DFT results

Task: estimate the r²SCAN+rVV10 result for the P21/c monoclinic phase of Hf0.5Zr0.5O2 with Ti dopants occupying 12.5% of cation sites (zero stress, one Hf14Zr14Ti4O64 special quasirandom structure (SQS)).
Answer: average Born effective charge of Ti 5.16 e, average Born effective charge of Hf 5.24 e, average Born effective charge of Zr 5.30 e and average Born effective charge of O -2.63 e

Task: estimate the RPBE//rev-vdW-DF2 result for CO adsorbed on C-precovered Mo(110) with 8.9 C atoms per nm² (slab area 1.12 × 10⁻¹⁴ cm² per cell) (remark: the same calculation in rev-vdW-DF2 missed its lab check on clean surfaces; the surface itself rearranges; the layer rearranges into a higher form than its reference, and a lower one may exist; the layer has a lower arrangement that the search missed; may include a further rebuilding of the surface).
Answer: adsorption energy (negative values indicate binding) -1.65 eV and change in adsorption energy relative to the clean surface (positive = weaker binding) -0.20 eV

Q: What does transition-state theory on r²SCAN+rVV10 give for the reaction HfCp(NMe2)3 → C11H22HfN3* + H* (by C-H scission; HfCp(NMe2)3 = (cyclopentadienyl)tris(dimethylamido)hafnium) at a full inhibitor layer of pivalic acid (bound by tBuCOOH → C5H9O2* + ½ H2; 3.8 per nm²), less one molecule per cell, on bare Ru(0001) slab (at a gas pressure of 10 Pa, in a 1.57 nm² simulation cell) (remark: not checked against measurements; an unconfirmed saddle; assumes that the H is carried off; the inhibitors move aside, over an unknown barrier; with estimated vibrations)?
A: The log10 of the site-normalised net rate (s⁻¹) at 150 °C, parallel reactions not considered is -6.1, the log10 of the site-normalised net rate (s⁻¹) at 250 °C, parallel reactions not considered is -6.3 and the log10 of the site-normalised net rate (s⁻¹) at 350 °C, parallel reactions not considered is -6.4.

Task: estimate the r²SCAN+rVV10 result for the reaction Al-O + CH3OH → Al-OCH3 + H-O of one molecule with one Al-O bond in Al2O3 glass (for cleavage of one 1.72 Å bond chosen for its low final-state energy, with attack on Al bound to 4 O and the leaving O bridging 3 Al at 127° and 148° to the cleaved bond) (remark: this method missed its lab check on reaction energies; a learned potential made the glass; other bonds change too; the search is unsure in glasses with a metal; the molecule falls apart with no barrier; the attacked bond doesn't fully break).
Answer: ΔrG at 25 °C and gas partial pressures of 1 bar each 0.62 eV, ΔrG at 400 °C and gas partial pressures of 1 bar each 1.38 eV and ΔrG at 900 °C and gas partial pressures of 1 bar each 2.36 eV

Q: What does ωB97M-V//ωB97X-D3(BJ) give for gaseous BMe2Et (name: ethyldimethylborane)?
A: The vertical IP is 10.36 eV and the IE_ad is 9.30 eV.

Task: estimate the HSE06 on r²SCAN+rVV10 geometries result for aluminum–cerium co-doped tetragonal Hf0.5Zr0.5O2 (P42/nmc), on 12.5% and 6.25% of cation sites respectively, with 3.12% of O sites vacant as compensation (zero stress, one Hf13Zr13Al4Ce2O62 special quasirandom structure (SQS)) (remark: the same calculation in r2SCAN+rVV10 missed its lab check; the tetragonal cell is distorted, and is tetragonal only on average).
Answer: relative energy with respect to the ferroelectric Pca2_1 phase -60.7 meV per formula unit

Q: What does DFT (r2SCAN) give for barium-doped tetragonal Hf0.5Zr0.5O2 (space group P42/nmc) with Ba on 3.12% of its cation sites and compensating vacancies on 1.56% of its O sites (film constrained in plane to the (111) net of the polar phase, biaxially strained by +3%, own lowest-energy orientation, alloy modeled by one Zr16Hf15BaO63 SQS) (remark: the same calculation in r2SCAN+rVV10 missed its lab check; the tetragonal cell is distorted, and is tetragonal only on average)?
A: The orientationally averaged static dielectric constant, clamped cell is 29.2, the out-of-plane static permittivity at fixed strain, fourfold axis about 55° from the film normal is 25.0, the ε_min^S (static, smallest principal value) is 24.6, the second-largest principal static permittivity at constant strain is 26.9 and the greatest principal value of the static relative permittivity tensor at zero strain change is 35.9.

Task: estimate the PBEsol on r²SCAN+rVV10 geometries result for Al_Hf at the 180° domain wall on (010) in polar orthorhombic HfO2 (space group Pca2_1) (tetragonal order reversed and polar layers in registry across the DW (local Pbca structure), defect charge -1, site (0, 0, 0) of the nonpolar reference cell, 1 defect/53 Å² of DW, DW propagation by O displacement across the cation plane) (remark: not checked against measurements).
Answer: barrier to domain-wall motion in the defect-free reference, same wall area 0.806 eV

Q: What does rev-vdW-DF2 give for the step in which adsorbed HCOOH and adsorbed F react to give adsorbed HCOO and adsorbed HF on Ir(211) (remark: the saddle is mainly another motion than the bond's breaking)?
A: The dTS(O-H), breaking bond is 1.47 Å, the forming H-F bond distance at the TS is 1.01 Å, the transition-state imaginary-mode wavenumber with immobile slab atoms, sign dropped is 246 cm^-1, the net QTAIM charge on the adsorbate in the transition state is -0.61 e and the ZPVE correction to the forward barrier height is -0.05 eV.

Task: estimate the transition-state theory on optB88-vdW//r²SCAN+rVV10 result for bis(ethylcyclopentadienyl)ruthenium adsorbed on a full inhibitor layer of chlorotrimethylsilane (bound by SiMe3Cl → SiC3H9* + Cl*; 2.2 per nm²) on pristine TiN(100) (at a gas pressure of 10 Pa, in a 1.78 nm² simulation cell) (remark: not checked against measurements; with estimated vibrations).
Answer: log10 of the fractional coverage of physisorbed or chemisorbed intact molecules in equilibrium with the gas at 250 °C, not counting reactions -5.6

Q: What does r²SCAN+rVV10//rev-vdW-DF2 give for adsorbed SiF3CH3 on Ni/Si-terminated NiSi(111) (remark: the same calculation in rev-vdW-DF2 missed its lab check)?
A: The adsorption energy (negative values indicate binding) is -0.35 eV and the formation energy relative to CH4(g), SiH4(g), HF(g) and H2(g) is -4.47 eV.

Task: estimate the harmonic transition-state theory on RPBE//rev-vdW-DF2 result for the reaction Si2* → 2 Si* on Si-terminated C54-TiSi2(111) (remark: the saddle has no imaginary mode on a rigid slab; the surface itself rearranges).
Answer: log10 of the forward rate constant in s⁻¹ at 200 °C 7.4, log10 of the forward rate constant in s⁻¹ at 300 °C 8.3 and log10 of the forward rate constant in s⁻¹ at 400 °C 9.0

Task: estimate the PBE0-D3(BJ)//ωB97X-D3(BJ) result for the gas-phase ion-pair formation e⁻ + SnH3(SMe) → SnH2(SMe)⁺ + H⁻ + e⁻ (remark: not checked against measurements).
Answer: thermochemical threshold Eth(0 K) 9.39 eV

Task: estimate the r²SCAN+rVV10 result for Mo5 adsorbed on single-layer 1T-HfS2 (remark: this method missed its lab check; reactions weren't searched for, so a lower one may exist).
Answer: energy difference E(surface bonds broken) − E(lowest intact form) -2.14 eV

Q: What does ωB97M-V/SMD//B3LYP-D4 give for the aqueous oxidation of the Si-Si bond of SiH(OSiH3)2-SiH3 (a cluster model of silicon's native oxide) by H2O2 (3 further explicit waters, etchant at 1 mol/L, multistep oxidation) (remark: this method missed its lab check)?
A: The overall free-energy barrier ΔG‡ (25 °C, largest climb from the reactants or any earlier minimum) is 107.0 kJ/mol, the decadic logarithm of the Eyring–Polanyi rate per bond in s⁻¹ at 25 °C with etchant at 1 mol dm⁻³ is -5.9 and the common logarithm of the per-bond second-order rate constant k2 in L mol⁻¹ s⁻¹ (Eyring theory, 25 °C, infinite dilution) is -5.9.

Task: estimate the ωB97M-V//ωB97X-D3(BJ) result for the formation of the AuBr2⁺/Br⁻ ion pair (cation rearranged) in electron collisions with free AuBr3 molecules (remark: not checked against measurements; a ground state's spin is unsure).
Answer: thermochemical threshold Eth(0 K) 7.51 eV

Q: What does transition-state theory on RPBE with r²SCAN+rVV10's prefactor give for an individual Mo adatom at the Cu(111) B-step with triangular microfacets (remark: the same calculation in r2SCAN+rVV10 missed its lab check on barriers; the adatom is metastable, as it's lower once it enters or rearranges the surface)?
A: The k_hop,down per path (T = 25 °C) is 1400 s⁻¹, the k_hop,down per path (T = 100 °C) is 91000 s⁻¹, the k_hop,down per path (T = 250 °C) is 1e+07 s⁻¹ and the k_hop,down per path (T = 400 °C) is 1.4e+08 s⁻¹.

Q: What does TASK give for CsCl-type PdIn (remark: not checked against measurements)?
A: The total Fermi surface area, summed over both spins is 33.9 Å⁻², the mean Fermi velocity vF is 12.8 ×10⁵ m/s and the Fermi-level DOS per atom is 0.285 states/(eV atom).

Task: estimate the r²SCAN+rVV10 result for a shorted capacitor of tetragonal (P4mm) PbTiO3 (001) between Co-ended CoAl(001) electrodes (17 cation planes thick, ending in TiO2, CsCl-type CoAl strained to fit the film, abrupt single-domain model, at the interface that the polarization points away from) (remark: not checked against measurements).
Answer: out-of-plane separation Δz between the film's outermost cations and the electrode's terminating plane 2.12 Å, buckling of the first electrode layer 0.00 Å, Q_Bader/A of the electrode's nearer half 2.42 e/nm², average Bader charge per O atom in the film's outermost O layer -1.18 e and z(outermost O) − z(outermost cations) in the film (z pointing outward) 0.28 Å

Task: estimate the hybrid DFT (HSE06) result for Ta on Mo's site beside a vacancy of Se in free-standing monolayer 2H-MoSe2 (remark: the defect holds the carrier little better than the perfect sheet does; such values missed their lab check).
Answer: ε(-/2-) − Ev 2.34 eV, Ec − ε(-/2-) -0.37 eV and position of the -1/-2 defect transition level relative to E_vac -3.38 eV

Task: estimate the TASK on r²SCAN geometries result for Si-doped InP (F-43m, 3.1×10²⁰ cm⁻³, 1.56% of P sites substituted) (non-SOC calculation, ordered array of charge-neutral dopants, undoped r2SCAN+rVV10 cell parameters) (remark: not checked against measurements).
Answer: rigid-band EV − EF of the undoped host at the same hole density 0.116 eV and g(EF) of the undoped host in the rigid-band model at equal hole concentration 4e+21 per eV per cm³

Task: estimate the rev-vdW-DF2 on r²SCAN+rVV10 geometries result for one H2O molecule in a-SiOₓ (x = 1.5, Si44O66 model) (guest in the most stable position of one cell, its centre 2.77 Å from the nearest atom of the empty glass, nearest guest–host pair H–O at 1.92 Å) (remark: not checked against measurements; the glass is a bond-switching model).
Answer: gas insertion energy E_ins (w.r.t. the free gas, negative for binding) -0.59 eV

Task: estimate the DD-r²SCAN result for a vacancy of Hf next to a vacancy of O in monoclinic HfO2 (P21/c) (in its lowest form at each charge) (remark: the supercell may bias an open shell's anisotropy; a doubtful electronic state; not checked against measurements).
Answer: lowest diagonal component of the elastic dipole tensor in its principal axes, for charge state -3 and a Fermi level at the valence band edge (positive if it swells the crystal) 1.9 eV, middle eigenvalue of the elastic dipole tensor, charge state -3, EF at the valence band maximum (positive for lattice expansion) 6.1 eV and maximum eigenvalue of the elastic dipole tensor Pij for q = -3 and EF = E_VBM (positive = expansive) 18.1 eV

Q: What does PBEsol on r²SCAN+rVV10 geometries give for wurtzite GaN with Be replacing Ga at the 180° domain wall on (10-10) (zigzag IDB*, defect charge -1 e, 1 defect/99 Å² of domain wall, wall constrained to stay flat while moving) (remark: not checked against measurements)?
A: The barrier to domain-wall motion in the defect-free reference, same wall area is 3.305 eV.